Computed values

At the DFT-r2SCAN level, the (010) surface of MoW2Si6 [Fmmm, No. 69] (11.8 Å film) (remark: doubtful: it includes the strain energy of another functional's geometry) shows a surface energy of 2.6 J/m².
According to PW91, the (0001) surface of delta-Ni2Al3 (9.8 Å film) has a surface energy of 1.8 J/m².